Relaxed structures from a DFT study of these cases:
- P on Si's site with added H near the interface of SiO2 on Si(001) (model 3)
- P on Si's site near the interface of SiO2 on Si(001) (model 3)

They can include metastable forms and reference structures, such as a clean host or a free molecule. Learned potentials proposed many of the starting structures, and made any amorphous part.

A periodic cell (H7O69PSi132, charge +2), relaxed in HSE06:
209
Lattice="10.8886 0 0 0 10.8886 0 0.5359 0.1607 30.0152" pbc="T T T"
O 2.843 8.192 0.177
O 8.335 2.718 0.264
Si 4.433 4.115 0.625
Si 1.688 7.102 0.615
Si 3.96 9.313 0.644
Si 1.325 1.28 0.71
Si 7.275 1.566 0.777
Si 9.453 3.784 0.836
Si 7.491 7.391 0.794
Si 9.182 9.112 0.766
Si 2.859 5.421 1.854
Si 2.859 0.037 1.981
Si 8.355 5.53 1.984
Si 0.128 8.216 1.984
Si 5.611 8.219 1.958
Si 5.703 2.781 2.057
Si 8.335 10.859 2.109
Si 0.075 2.621 2.162
Si 4.254 1.399 3.328
Si 1.516 4.096 3.311
Si 4.253 6.776 3.271
Si 7.008 4.18 3.403
Si 9.745 6.805 3.385
Si 1.488 9.583 3.36
Si 6.871 9.582 3.413
Si 9.665 1.289 3.524
Si 2.889 8.173 4.64
Si 2.883 2.755 4.684
Si 0.198 5.448 4.73
Si 5.592 5.49 4.729
Si 8.311 8.188 4.689
Si 5.564 0.064 4.762
Si 8.326 2.764 4.758
Si 0.183 10.876 4.823
Si 1.541 1.409 6.103
Si 6.946 1.418 6.1
Si 4.233 4.113 6.062
Si 9.712 4.106 6.097
Si 1.55 6.835 6.056
Si 6.963 6.853 6.087
Si 4.21 9.544 6.063
Si 9.661 9.523 6.1
Si 8.32 0.041 7.434
Si 5.588 2.773 7.435
Si 2.894 5.481 7.428
Si 8.336 5.477 7.429
Si 0.162 8.174 7.417
Si 5.596 8.222 7.44
Si 2.883 10.913 7.444
Si 0.174 2.761 7.469
Si 4.251 1.401 8.788
Si 9.678 1.396 8.808
Si 1.54 4.136 8.811
Si 6.956 4.127 8.782
Si 4.241 6.845 8.797
Si 9.703 6.834 8.79
Si 1.501 9.549 8.781
Si 6.957 9.593 8.805
Si 2.906 2.76 10.148
Si 8.299 2.769 10.149
Si 5.616 5.493 10.145
Si 2.865 8.204 10.149
Si 8.328 8.203 10.121
Si 11.041 10.905 10.144
Si 5.612 0.085 10.17
Si 0.185 5.507 10.163
Si 1.543 1.374 11.47
Si 4.267 4.132 11.509
Si 9.672 4.153 11.46
Si 6.974 6.86 11.497
Si 4.241 9.584 11.47
Si 9.665 9.553 11.5
Si 6.947 1.448 11.577
Si 1.526 6.865 11.57
Si 11.036 2.755 12.729
Si 5.606 8.244 12.813
Si 2.944 5.488 12.884
Si 8.351 5.52 12.852
Si 11.003 8.23 12.911
Si 2.9 10.914 12.857
Si 8.308 10.9 12.861
Si 5.602 2.855 12.966
Si 9.71 1.412 14.107
Si 1.474 4.097 14.092
Si 4.256 1.374 14.248
Si 4.298 6.925 14.222
Si 1.533 9.563 14.24
Si 6.906 9.579 14.241
Si 7.048 4.233 14.303
Si 9.649 6.859 14.294
Si 2.667 2.604 15.446
Si 11.137 0.179 15.511
Si 8.391 2.727 15.514
Si 11.042 5.412 15.51
Si 5.831 5.807 15.624
Si 2.837 8.148 15.587
Si 8.34 8.332 15.64
Si 5.594 10.938 15.662
O 1.356 1.47 16.234
H 5.037 4.996 16.54
Si 9.992 3.796 16.821
Si 7.261 1.218 16.9
Si 1.697 6.502 16.862
Si 4.055 9.631 16.888
Si 9.523 9.938 16.946
P 6.924 7.235 17.188
O 8.371 0.114 17.409
Si 3.16 3.796 17.439
O 2.78 5.375 17.374
Si 0.705 2.316 17.608
H 3.157 10.534 17.666
O 4.623 3.639 18.088
H 9.471 4.27 18.114
O 6.71 2.058 18.183
O 0.946 7.142 18.152
O 10.017 9.066 18.231
O 2.003 3.01 18.294
Si 5.393 8.539 18.398
O 10.969 1.189 18.565
O 7.126 4.623 18.673
Si 6.053 3.386 18.818
O 9.363 6.522 18.814
Si 10.525 7.675 18.918
Si 7.826 6.044 19.068
O 6.069 9.747 19.263
O 4.847 7.429 19.463
Si 10.791 1.123 20.196
O 5.704 3.173 20.354
O 10.94 8.017 20.428
O 9.215 1.043 20.561
O 4.724 0.759 20.686
O 7.635 6.258 20.652
Si 5.636 10.326 20.743
O 0.614 10.642 20.676
O 0.575 2.46 20.757
O 3.176 2.789 21.1
Si 4.524 7.58 21.078
Si 4.684 2.28 21.251
O 3.018 7.084 21.339
O 1.551 4.824 21.436
O 4.767 9.144 21.431
Si 10.885 9.322 21.395
O 6.985 10.71 21.502
Si 1.706 3.208 21.644
O 9.318 9.587 21.698
Si 8.543 11.002 21.725
O 5.517 6.687 21.962
Si 6.991 6.069 22.163
Si 2.324 5.962 22.295
O 6.946 4.512 22.593
O 5.257 2.435 22.745
O 0.814 9.079 22.743
O 8.754 0.857 23.118
O 1.437 2.721 23.147
O 3.493 5.188 23.09
O 7.748 6.902 23.313
O 1.378 6.644 23.395
Si 6.212 3.446 23.59
H 1.867 3.149 23.893
Si 0.687 7.997 23.943
O 10.038 7.679 24.21
O 7.247 2.544 24.421
Si 8.102 1.178 24.557
O 5.324 4.285 24.641
Si 3.922 5.076 24.641
Si 8.597 7.181 24.678
O 7.168 10.804 24.977
O 2.733 4.197 25.308
O 4.087 6.535 25.293
O 1.362 8.571 25.265
O 8.733 5.795 25.511
O 9.335 1.427 25.559
O 7.964 8.353 25.604
O 5.451 8.793 25.733
H 2.836 10.546 25.826
Si 6.889 9.524 25.942
O 0.782 2.681 26.19
Si 4.552 7.617 26.412
Si 2.148 9.394 26.419
Si 2.062 3.557 26.636
Si 10.181 2.228 26.673
O 9.378 3.604 26.996
Si 9.002 5.184 26.992
O 3.244 8.343 27.029
O 3.172 2.617 27.328
O 5.369 4.114 27.422
O 5.403 6.79 27.52
O 1.102 9.932 27.532
O 6.946 10.127 27.451
O 1.672 4.767 27.619
O 10.232 6.021 27.666
O 5.41 1.418 27.756
O 7.645 5.385 27.837
O 10.382 1.176 27.893
Si 4.619 2.8 28.018
Si 6.06 5.426 28.099
Si 6.185 0.204 28.509
Si 0.607 5.527 28.561
Si 11.063 10.751 28.573
O 9.962 9.74 29.209
O 1.4 6.719 29.311
O 5.127 10.182 29.329
H 7.742 7.306 29.379
O 7.244 0.906 29.502
O 4.448 3.113 29.6
O 10.912 4.466 29.619
O 5.797 5.351 29.703
H 2.407 2.392 29.757
O 1.026 0.327 29.862

A periodic cell (H7O69PSi132, charge +1, net moment 1 μB), relaxed in HSE06:
209
Lattice="10.8886 0 0 0 10.8886 0 0.5359 0.1607 30.0152" pbc="T T T"
O 2.843 8.179 0.171
O 8.345 2.703 0.258
Si 4.418 4.105 0.638
Si 1.688 7.091 0.614
Si 3.955 9.301 0.649
Si 1.317 1.255 0.721
Si 7.276 1.56 0.774
Si 9.462 3.767 0.838
Si 7.483 7.367 0.782
Si 9.168 9.089 0.751
Si 2.847 5.408 1.851
Si 5.607 8.196 1.947
Si 2.853 0.014 1.985
Si 5.699 2.759 2.047
Si 8.352 5.507 1.973
Si 0.118 8.197 1.968
Si 8.327 10.837 2.09
Si 0.081 2.607 2.166
Si 4.261 1.373 3.319
Si 1.52 4.079 3.309
Si 4.249 6.75 3.257
Si 1.48 9.55 3.349
Si 7.009 4.147 3.386
Si 9.746 6.778 3.369
Si 6.872 9.556 3.398
Si 9.665 1.254 3.504
Si 2.882 8.138 4.624
Si 5.565 0.03 4.749
Si 2.894 2.733 4.666
Si 8.324 2.724 4.736
Si 0.195 5.422 4.719
Si 5.583 5.448 4.699
Si 8.31 8.156 4.669
Si 0.175 10.838 4.805
Si 1.55 6.8 6.046
Si 6.953 6.802 6.038
Si 4.208 9.504 6.036
Si 1.547 1.376 6.054
Si 6.952 1.378 6.086
Si 4.242 4.078 6.057
Si 9.713 4.063 6.068
Si 9.661 9.482 6.086
Si 0.186 2.712 7.421
Si 5.599 2.728 7.426
Si 2.893 5.443 7.417
Si 8.318 5.428 7.378
Si 0.162 8.134 7.406
Si 5.592 8.158 7.39
Si 2.878 10.884 7.395
Si 8.321 10.884 7.421
Si 9.676 6.772 8.736
Si 1.505 9.537 8.742
Si 4.249 1.342 8.752
Si 9.711 1.348 8.769
Si 1.537 4.075 8.775
Si 6.981 4.078 8.767
Si 4.242 6.812 8.78
Si 6.952 9.504 8.751
Si 2.907 2.7 10.112
Si 8.359 2.716 10.114
Si 5.622 5.442 10.111
Si 11.028 5.43 10.09
Si 8.329 8.14 10.089
Si 2.865 8.208 10.105
Si 5.595 10.859 10.094
Si 11.05 10.866 10.136
Si 7.002 1.296 11.408
Si 1.449 6.857 11.406
Si 1.559 1.329 11.47
Si 4.274 4.07 11.454
Si 9.716 4.078 11.491
Si 6.98 6.799 11.472
Si 9.67 9.485 11.47
Si 4.227 9.552 11.494
Si 5.676 2.655 12.743
Si 2.85 5.511 12.661
Si 11.106 2.696 12.799
Si 8.341 5.449 12.839
Si 5.609 8.173 12.796
Si 8.309 10.821 12.817
Si 10.995 8.151 12.873
Si 2.884 10.893 12.909
Si 1.581 4.155 14.049
Si 9.732 1.288 14.087
Si 7.044 3.987 14.112
Si 4.204 6.815 14.06
Si 4.329 1.395 14.193
Si 1.508 9.465 14.237
Si 6.891 9.517 14.231
Si 9.64 6.782 14.292
Si 5.163 4.955 15.036
Si 3.465 3.327 15.186
Si 8.441 2.652 15.458
Si 11.098 5.389 15.493
Si 2.879 8.062 15.547
Si 11.076 10.9 15.546
Si 8.298 8.247 15.645
Si 5.61 10.935 15.623
O 1.202 1.083 16.318
Si 10.097 3.705 16.737
Si 4.086 9.592 16.827
Si 7.273 1.211 16.875
H 6.121 6.438 16.901
Si 1.714 6.499 16.89
Si 9.444 9.852 16.941
Si 3.263 3.844 17.413
O 8.316 10.948 17.421
Si 0.806 2.163 17.479
O 2.733 5.387 17.525
P 7.027 7.377 17.486
H 3.143 10.464 17.582
H 9.549 4.203 18.013
O 6.723 2.112 18.123
O 2.16 2.844 18.097
O 4.726 3.847 18.124
O 0.971 7.248 18.13
O 9.892 9.012 18.275
Si 5.394 8.659 18.482
O 10.935 1.285 18.61
Si 6.127 3.44 18.82
O 7.251 4.644 18.769
O 9.494 6.444 18.946
Si 10.558 7.694 18.953
Si 7.939 6.054 19.193
O 5.98 9.912 19.335
O 4.83 7.558 19.549
Si 10.795 1.245 20.216
O 5.783 3.143 20.352
O 10.998 8.11 20.443
O 9.223 1.181 20.626
O 0.605 10.76 20.729
O 4.628 0.819 20.817
O 0.603 2.576 20.768
O 7.709 6.305 20.763
Si 5.603 10.434 20.838
O 3.214 2.977 21.051
Si 4.55 7.668 21.164
Si 4.682 2.376 21.26
O 3.037 7.197 21.434
Si 10.876 9.419 21.396
O 1.541 4.941 21.471
O 6.973 10.866 21.538
Si 1.738 3.323 21.633
O 4.831 9.212 21.571
Si 8.545 0.209 21.738
O 9.292 9.665 21.653
O 5.535 6.723 22.007
Si 7.011 6.118 22.233
Si 2.324 6.056 22.342
O 6.972 4.561 22.664
O 5.215 2.546 22.77
O 0.759 9.167 22.774
O 1.524 2.789 23.132
O 3.482 5.252 23.13
O 8.776 0.876 23.172
O 1.374 6.731 23.444
O 7.746 6.962 23.388
Si 6.203 3.497 23.631
H 1.96 3.215 23.875
Si 0.678 8.087 23.972
O 10.044 7.745 24.291
O 7.213 2.551 24.448
Si 8.079 1.191 24.585
O 5.328 4.347 24.686
Si 3.909 5.108 24.674
Si 8.608 7.222 24.74
O 7.144 10.81 24.988
O 2.73 4.193 25.312
O 1.386 8.675 25.272
O 4.04 6.555 25.352
O 8.748 5.819 25.544
O 9.287 1.435 25.619
O 7.965 8.374 25.68
O 5.443 8.796 25.748
H 2.878 10.615 25.897
Si 6.874 9.539 25.964
O 0.758 2.676 26.191
Si 4.535 7.639 26.45
Si 2.167 9.458 26.451
Si 2.038 3.557 26.63
Si 10.162 2.237 26.704
O 9.376 3.622 27.027
Si 8.989 5.198 27.023
O 3.242 8.389 27.067
O 3.141 2.621 27.337
O 5.33 4.129 27.436
O 6.922 10.146 27.466
O 1.639 4.779 27.592
O 5.386 6.808 27.555
O 1.108 9.975 27.558
O 10.202 6.036 27.72
O 5.382 1.43 27.762
O 7.616 5.381 27.84
O 10.376 1.197 27.931
Si 4.587 2.809 28.027
Si 6.035 5.432 28.117
Si 6.16 0.22 28.52
Si 0.599 5.525 28.572
Si 11.041 10.757 28.599
O 9.939 9.722 29.19
O 1.408 6.712 29.304
O 5.108 10.195 29.338
H 7.734 7.286 29.367
O 7.232 0.921 29.491
O 4.415 3.115 29.607
O 10.934 4.445 29.626
H 2.391 2.327 29.727
O 5.786 5.342 29.719
O 0.974 0.302 29.917

A periodic cell (H7O69PSi132), relaxed in HSE06:
209
Lattice="10.8886 0 0 0 10.8886 0 0.5359 0.1607 30.0152" pbc="T T T"
O 2.826 8.207 0.177
O 8.313 2.731 0.276
Si 4.395 4.102 0.634
Si 1.681 7.112 0.634
Si 3.943 9.328 0.647
Si 1.289 1.275 0.702
Si 7.253 1.577 0.789
Si 7.459 7.392 0.796
Si 9.16 9.098 0.76
Si 9.428 3.783 0.884
Si 2.833 5.421 1.86
Si 2.827 0.045 1.978
Si 8.314 5.534 1.996
Si 0.099 8.212 1.987
Si 5.582 8.226 1.959
Si 5.662 2.771 2.061
Si 8.309 10.855 2.095
Si 0.049 2.605 2.18
Si 4.214 1.403 3.336
Si 1.482 4.101 3.314
Si 4.218 6.784 3.269
Si 6.958 4.184 3.401
Si 9.707 6.811 3.389
Si 1.448 9.589 3.353
Si 6.84 9.594 3.408
Si 9.623 1.279 3.525
Si 2.844 8.177 4.631
Si 2.847 2.767 4.689
Si 8.279 2.763 4.746
Si 0.159 5.452 4.73
Si 5.545 5.497 4.724
Si 8.272 8.199 4.685
Si 5.526 0.067 4.761
Si 0.136 10.869 4.819
Si 4.16 9.55 6.048
Si 1.486 1.413 6.08
Si 6.9 1.43 6.099
Si 4.19 4.132 6.069
Si 9.663 4.107 6.081
Si 1.505 6.846 6.054
Si 6.912 6.863 6.068
Si 9.612 9.529 6.105
Si 8.268 0.053 7.435
Si 5.547 2.792 7.436
Si 11.008 2.756 7.445
Si 2.844 5.498 7.434
Si 8.28 5.484 7.398
Si 5.541 8.226 7.419
Si 11.001 8.18 7.416
Si 2.824 10.924 7.416
Si 4.175 1.421 8.751
Si 9.627 1.411 8.807
Si 1.477 4.129 8.781
Si 6.922 4.152 8.78
Si 9.637 6.829 8.762
Si 4.193 6.872 8.8
Si 1.447 9.574 8.766
Si 6.883 9.601 8.783
Si 5.518 0.101 10.12
Si 2.844 2.775 10.13
Si 5.571 5.511 10.141
Si 10.99 5.476 10.119
Si 2.808 8.243 10.14
Si 8.261 8.205 10.079
Si 10.996 10.93 10.142
Si 8.264 2.797 10.153
Si 9.595 9.554 11.442
Si 1.489 1.411 11.482
Si 6.841 1.478 11.493
Si 4.21 4.144 11.486
Si 9.646 4.147 11.514
Si 1.45 6.837 11.466
Si 6.925 6.885 11.492
Si 4.146 9.66 11.479
Si 8.19 10.926 12.725
Si 11.036 2.77 12.822
Si 2.855 5.51 12.812
Si 10.924 8.158 12.79
Si 5.533 8.302 12.758
Si 2.817 0.105 12.921
Si 5.521 2.84 12.941
Si 8.287 5.526 12.868
Si 9.569 1.372 14.011
Si 4.196 6.965 14.105
Si 1.389 9.509 14.096
Si 1.535 4.131 14.18
Si 6.838 9.652 14.157
Si 6.917 4.245 14.278
Si 9.607 6.878 14.28
Si 4.162 1.492 14.355
Si 8.335 2.75 15.435
Si 10.818 10.797 15.355
Si 11.06 5.467 15.521
Si 5.683 5.869 15.537
Si 2.772 8.234 15.476
Si 8.145 8.292 15.53
Si 5.561 0.108 15.639
Si 3.025 3.075 15.732
O 0.992 0.906 16.104
Si 10.065 3.707 16.678
Si 1.737 6.621 16.846
Si 4.062 9.614 16.832
Si 7.25 1.27 16.883
Si 4.209 4.737 16.864
Si 9.308 9.8 16.867
P 6.949 7.078 16.982
Si 0.777 2.067 17.208
O 2.286 2.675 17.191
O 8.32 0.125 17.385
O 2.966 5.683 17.396
H 3.197 10.477 17.686
H 9.569 4.12 18
O 5.048 4.164 18.134
O 0.96 7.241 18.131
O 6.794 2.182 18.159
Si 5.503 8.431 18.202
O 9.894 9.023 18.186
O 11.186 1.308 18.55
Si 6.311 3.536 18.917
Si 10.541 7.733 18.935
O 7.492 4.627 19.119
O 9.453 6.542 19.058
O 6.13 9.696 19.076
O 4.929 7.401 19.344
Si 8.755 5.324 19.895
Si 10.942 1.262 20.139
H 9.754 4.307 20.205
O 5.794 3.102 20.369
O 11.073 8.196 20.392
O 9.36 1.198 20.512
O 4.755 0.676 20.591
Si 5.758 10.295 20.55
O 0.693 2.605 20.718
O 0.735 10.801 20.734
Si 4.747 7.535 20.957
O 3.272 2.765 21.078
Si 4.76 2.187 21.193
O 7.102 10.83 21.233
O 8.249 5.989 21.283
O 3.227 7.146 21.349
O 1.738 4.902 21.384
O 5.063 9.075 21.363
Si 10.973 9.465 21.381
Si 8.617 0.252 21.606
Si 1.839 3.287 21.608
O 5.749 6.56 21.746
O 9.404 9.735 21.664
Si 2.469 6.048 22.255
Si 7.095 5.963 22.397
O 5.289 2.273 22.725
O 0.803 9.16 22.787
O 6.872 4.438 22.881
O 8.675 0.974 23.039
O 1.532 2.832 23.12
O 3.587 5.263 23.122
O 1.448 6.715 23.308
O 7.532 6.896 23.647
Si 6.104 3.279 23.7
H 1.858 3.332 23.872
Si 0.67 7.998 23.9
O 10.02 7.604 24.141
Si 8.11 1.129 24.534
O 7.124 2.402 24.586
O 5.112 4.001 24.748
Si 3.894 5.041 24.678
Si 8.63 7.153 24.803
O 7.31 10.666 24.952
O 2.576 4.329 25.307
O 1.299 8.496 25.289
O 4.213 6.461 25.356
O 9.369 1.421 25.503
O 8.833 5.744 25.583
O 8.117 8.314 25.823
O 5.561 8.733 25.764
H 2.787 10.493 25.754
Si 6.991 9.474 25.999
O 0.773 2.669 26.208
Si 4.621 7.592 26.438
Si 2.138 9.34 26.387
Si 2.034 3.575 26.631
Si 10.176 2.187 26.665
O 3.283 8.329 26.976
O 9.374 3.546 27.062
Si 9.029 5.133 27.061
O 3.205 2.651 27.234
O 5.401 4.135 27.449
O 1.136 9.886 27.543
O 6.961 10.165 27.469
O 5.435 6.809 27.607
O 1.676 4.717 27.701
O 10.243 5.979 27.742
O 5.393 1.431 27.76
O 10.373 1.105 27.857
O 7.668 5.367 27.89
Si 4.615 2.825 27.996
Si 6.085 5.429 28.154
Si 6.171 0.223 28.516
Si 0.622 5.505 28.627
Si 11.066 10.701 28.561
O 9.961 9.693 29.193
O 1.413 6.724 29.321
O 5.113 10.194 29.326
H 7.708 7.32 29.379
O 7.222 0.933 29.505
O 4.388 3.138 29.573
H 2.355 2.379 29.731
O 10.934 4.466 29.704
O 5.81 5.332 29.752
O 1.002 0.308 29.856

A periodic cell (H7O69PSi132), relaxed in HSE06:
209
Lattice="10.8886 0 0 0 10.8886 0 0.5359 0.1607 30.0152" pbc="T T T"
O 2.824 8.189 0.18
O 8.325 2.713 0.266
Si 4.4 4.115 0.646
Si 1.668 7.1 0.623
Si 1.3 1.267 0.73
Si 3.936 9.311 0.659
Si 7.255 1.57 0.782
Si 9.442 3.777 0.846
Si 7.466 7.379 0.793
Si 9.151 9.103 0.761
Si 2.828 5.416 1.86
Si 2.834 0.023 1.996
Si 8.333 5.517 1.984
Si 0.099 8.207 1.978
Si 5.588 8.206 1.959
Si 5.679 2.77 2.056
Si 8.306 10.848 2.101
Si 0.058 2.614 2.175
Si 4.241 1.383 3.33
Si 1.5 4.086 3.319
Si 4.229 6.759 3.268
Si 6.99 4.156 3.397
Si 9.726 6.789 3.381
Si 1.461 9.559 3.361
Si 6.853 9.566 3.411
Si 9.643 1.264 3.517
Si 2.862 8.146 4.638
Si 2.873 2.742 4.679
Si 0.175 5.431 4.731
Si 5.562 5.456 4.712
Si 8.29 8.166 4.684
Si 5.545 0.04 4.762
Si 8.303 2.733 4.751
Si 0.154 10.847 4.816
Si 4.188 9.513 6.05
Si 1.526 1.384 6.067
Si 6.931 1.387 6.102
Si 4.221 4.087 6.072
Si 9.692 4.073 6.082
Si 1.53 6.809 6.061
Si 6.932 6.81 6.051
Si 9.642 9.492 6.102
Si 0.164 2.72 7.435
Si 5.578 2.737 7.443
Si 8.296 5.438 7.393
Si 2.872 5.451 7.434
Si 0.141 8.143 7.424
Si 5.57 8.165 7.405
Si 2.855 10.892 7.41
Si 8.3 10.893 7.438
Si 4.227 1.349 8.767
Si 9.691 1.358 8.788
Si 1.514 4.083 8.791
Si 6.961 4.088 8.786
Si 4.221 6.821 8.799
Si 9.653 6.781 8.753
Si 1.485 9.546 8.762
Si 6.932 9.509 8.766
Si 2.881 2.705 10.126
Si 8.34 2.726 10.135
Si 11.005 5.439 10.107
Si 5.602 5.453 10.131
Si 8.308 8.148 10.11
Si 2.844 8.216 10.129
Si 5.571 10.861 10.107
Si 11.028 10.873 10.157
Si 6.98 1.296 11.416
Si 1.42 6.867 11.427
Si 1.538 1.335 11.492
Si 4.247 4.076 11.465
Si 9.694 4.094 11.515
Si 6.959 6.811 11.496
Si 9.65 9.493 11.494
Si 4.212 9.557 11.52
Si 5.651 2.65 12.74
Si 2.824 5.522 12.674
Si 11.086 2.707 12.819
Si 5.591 8.181 12.832
Si 8.278 10.822 12.837
Si 8.321 5.465 12.868
Si 10.965 8.154 12.907
Si 2.864 10.898 12.932
Si 9.704 1.295 14.095
Si 6.997 3.993 14.103
Si 1.564 4.165 14.071
Si 4.18 6.808 14.078
Si 4.311 1.404 14.209
Si 9.59 6.819 14.342
Si 1.491 9.468 14.264
Si 6.89 9.512 14.274
Si 5.158 4.978 15.122
Si 3.452 3.337 15.205
Si 8.4 2.665 15.45
Si 11.072 5.409 15.502
Si 2.878 8.073 15.577
Si 5.587 10.936 15.64
Si 11.044 10.906 15.561
Si 8.236 8.242 15.755
O 1.165 1.106 16.318
H 5.451 5.329 16.524
Si 10.049 3.727 16.732
Si 7.25 1.224 16.885
Si 1.697 6.504 16.909
Si 4.096 9.587 16.876
Si 9.419 9.861 16.956
O 8.313 0.096 17.434
Si 3.234 3.837 17.446
P 6.91 7.316 17.428
Si 0.755 2.182 17.475
O 2.713 5.384 17.536
H 3.133 10.483 17.578
H 9.493 4.225 18.003
O 6.706 2.138 18.125
O 2.101 2.858 18.108
O 4.655 3.786 18.224
O 0.949 7.237 18.153
O 9.938 9.063 18.289
Si 5.475 8.632 18.469
O 10.889 1.31 18.615
O 7.213 4.658 18.817
Si 6.11 3.453 18.853
O 9.452 6.464 18.926
Si 10.52 7.699 18.95
Si 7.858 6.14 19.132
O 5.953 9.933 19.355
O 4.852 7.573 19.57
Si 10.764 1.255 20.216
O 5.796 3.112 20.39
O 10.957 8.102 20.454
O 9.195 1.199 20.642
O 7.67 6.354 20.738
O 0.567 10.763 20.722
O 0.586 2.573 20.785
Si 5.574 10.438 20.847
O 4.586 0.817 20.864
O 3.203 2.992 21.064
Si 4.55 7.68 21.164
Si 4.667 2.377 21.278
O 3.03 7.205 21.431
Si 10.836 9.421 21.384
O 1.523 4.949 21.472
Si 1.723 3.33 21.634
O 4.818 9.219 21.604
O 6.938 10.893 21.564
Si 8.511 0.22 21.742
O 9.257 9.676 21.658
O 5.511 6.733 22.044
Si 7.002 6.142 22.203
Si 2.309 6.071 22.331
O 6.966 4.584 22.658
O 5.183 2.572 22.797
O 0.721 9.183 22.77
O 1.508 2.809 23.141
O 3.455 5.261 23.136
O 8.758 0.879 23.184
O 1.358 6.747 23.436
O 7.751 6.972 23.373
Si 6.192 3.528 23.623
H 1.97 3.234 23.868
Si 0.665 8.103 23.962
O 10.04 7.756 24.326
O 7.201 2.579 24.448
Si 8.056 1.213 24.585
O 5.326 4.384 24.69
Si 3.899 5.127 24.671
Si 8.591 7.236 24.73
O 7.115 10.84 25.006
O 2.73 4.206 25.326
O 1.39 8.698 25.255
O 4.015 6.574 25.358
O 9.262 1.453 25.627
O 8.722 5.838 25.552
O 7.939 8.391 25.668
O 5.418 8.815 25.763
H 2.866 10.635 25.922
Si 6.853 9.556 25.965
O 0.742 2.691 26.196
Si 4.513 7.654 26.454
Si 2.149 9.471 26.45
Si 2.023 3.571 26.633
Si 10.144 2.253 26.705
O 9.361 3.64 27.033
Si 8.968 5.215 27.024
O 3.219 8.402 27.076
O 3.118 2.631 27.352
O 5.312 4.136 27.443
O 6.906 10.152 27.475
O 1.617 4.79 27.598
O 5.363 6.817 27.559
O 1.077 9.98 27.552
O 10.181 6.051 27.729
O 5.361 1.436 27.77
O 7.596 5.392 27.849
O 10.359 1.213 27.934
Si 4.568 2.817 28.034
Si 6.014 5.442 28.12
Si 6.143 0.227 28.525
Si 0.577 5.536 28.578
Si 11.024 10.772 28.598
O 9.922 9.742 29.201
O 1.388 6.721 29.312
O 5.091 10.204 29.348
H 7.716 7.298 29.378
O 7.213 0.933 29.498
O 4.401 3.123 29.615
O 10.913 4.456 29.633
H 2.379 2.349 29.748
O 5.764 5.353 29.724
O 0.97 0.316 29.908
